[DFT (PBEsol)] BaSrMgTaO6 [F-43m], substitutional K impurity at the Sr site, 1-in-4 replacement: substitution energy = 4.33 eV
[DFT (PBEsol)] cristobalite silica [P41212], substitutional Pb impurity at the Si site, 1-in-8 replacement: substitution energy = 7.38 eV
[DFT-LDA] beta-Mn3Al9Si, substitutional Mo impurity at the Mn site, 1-in-6 replacement (remark: doubtful: it includes the strain energy of another functional's geometry): substitution energy = 0.51 eV
[PET-OMat-S (machine-learned potential)] Ru2NiAgAl6 [C2], substitutional Zn impurity at the Al site (site 4 of 6), 1-in-18 replacement: substitution energy = 0.57 eV
[BEEF-vdW] Ta2Co [I4/mcm], substitutional Al impurity at the Co site, 1-in-8 replacement: substitution energy = 0.62 eV
[HSE06 hybrid DFT] NbRh [P4/mmm], substitutional Pb impurity at the Nb site, 1-in-16 replacement (remark: doubtful: it includes the strain energy of another functional's geometry): substitution energy = 0.70 eV
[OFR2] α-nickel molybdate, substitutional Pt impurity at the Ni site (site 2 of 2), 1-in-4 replacement (remark: doubtful: it includes the strain energy of another functional's geometry): substitution energy = 2.91 eV
[MACE-MPA-0 (machine-learned potential)] tetragonal yttrium dicarbide, substitutional Ba impurity at the Y site, 1-in-8 replacement: substitution energy = 2.29 eV
[PET-OMat-S (machine-learned potential)] NaY2AgSe4 [P2/m], substitutional Co impurity at the Ag site, 1-in-4 replacement: substitution energy = 1.08 eV
[r2SCAN meta-GGA] Zn6S2Se3Te [Cm], substitutional P impurity at the Se site (site 2 of 3), 1-in-9 replacement: substitution energy = 1.87 eV
[BLYP] ZrRh3B [Pm-3m], Au substituting for Rh, 1 in 24 (remark: doubtful: it includes the strain energy of another functional's geometry): substitution energy = 2.54 eV
[MACE-MPA-0+D3(BJ) (machine-learned potential)] SrZn2P2 [I4/mmm], substitutional Ag impurity at the Zn site, 1-in-10 replacement: substitution energy = 0.37 eV
[r2SCAN meta-GGA] WTi2VO8 [Cmmm], substitutional P impurity at the O site (next to 2 Ti and 1 V), 1-in-16 replacement (remark: not the ground state): substitution energy = 6.70 eV
[DFT-LDA] Si3CGe2 [P3m1], substitutional Sn impurity at the Ge site (site 1 of 2), 1-in-8 replacement (remark: doubtful: it includes the strain energy of another functional's geometry): substitution energy = 1.09 eV
[SG4] AgAuS [P21/m], substitutional As impurity at the S site, 1-in-12 replacement (remark: doubtful: it includes the strain energy of another functional's geometry): substitution energy = 0.97 eV
[r2SCAN meta-GGA] Zn2BiSbO6 [R-3], N substituting for O, 1 in 18: substitution energy = 4.49 eV
[DFT (PBEsol)] ZrPdSi [Pnma], Ga substituting for Si, 1 in 8: substitution energy = 0.96 eV
[PET-MAD-S 1.6+D3(BJ) (machine-learned potential)] FrCdCl3 [Pm-3m], In substituting for Cd, 1 in 8: substitution energy = 0.72 eV
[DFT (PBEsol)] Zr3Ti2N5 [C2/m], W substituting for Zr (site 1 of 2), 1 in 15: substitution energy = 3.44 eV
[SCAN+rVV10] LuMn4Al8 [C2/m], substitutional Pb impurity at the Al site (14-fold site), 1-in-16 replacement (remark: doubtful: it includes the strain energy of another functional's geometry): substitution energy = 1.74 eV
[r2SCAN meta-GGA] Sc9Ga3O2 [P-3m1], substitutional Pb impurity at the Ga site (site 2 of 2), 1-in-6 replacement: substitution energy = 0.40 eV
[r2SCAN meta-GGA] Au4GeSb3 [Pm-3m], substitutional In impurity at the Au site (next to 6 Sb), 1-in-16 replacement: substitution energy = 0.03 eV
[r2SCAN meta-GGA] Ta2W3Mo4 [P-3m1], substitutional vanadium impurity at the Mo site (next to 1 Mo, 3 Ta and 4 W), 1-in-16 replacement: substitution energy = -0.05 eV
[HSE06 hybrid DFT] Ti2TaNbC4 [I4/mmm], P substituting for C (next to 2 Nb, 2 Ta and 2 Ti), 1 in 16: substitution energy = 1.95 eV
[MACE-MPA-0+D3(BJ) (machine-learned potential)] HfRh3B [Pm-3m], substitutional Sc impurity at the Hf site, 1-in-7 replacement: substitution energy = -0.09 eV
[r2SCAN+rVV10] Cu2CdSnS2Se2 [C2], substitutional Pb impurity at the Sn site, 1-in-4 replacement: substitution energy = 0.73 eV
[PET-MAD-S 1.6 (machine-learned potential)] ZrTi5C6 [C2/m], substitutional P impurity at the C site (site 1 of 2), 1-in-18 replacement: substitution energy = 0.29 eV
[rVV10] ordered Sb2S0.5Te2.5 [Pm], substitutional As impurity at the Te site (site 2 of 5), 1-in-20 replacement (remark: doubtful): substitution energy = 0.63 eV
[HSE06 hybrid DFT] A15 Mo3Si [Pm-3n], Cu substituting for Si, 1 in 8 (remark: doubtful): substitution energy = 1.70 eV
[r2SCAN meta-GGA] Pb3Hf2SnO9 [P3m1], substitutional S impurity at the O site (site 2 of 3), 1-in-18 replacement (remark: doubtful): substitution energy = 3.13 eV
[DFT (PBEsol)] barium aluminum tantalate [R-3m], substitutional Ti impurity at the Al site (site 1 of 2), 1-in-4 replacement: substitution energy = 0.00 eV
[MACE-MPA-0 (machine-learned potential)] Mg2NiCu [Fm-3m], Fe substituting for Cu, 1 in 8: substitution energy = 1.11 eV